Computed values

Calculations on LiCrBr4 (space group P2/m) with TASK yield a largest spin moment on one atom of 3.353 μB.

Calculations on VMoRu6 (space group Amm2) with PET-OMAD-S (machine-learned potential) yield an energy of mixing from VRu3 and MoRu3 in the P63/mmc structure of 3.414 meV/atom.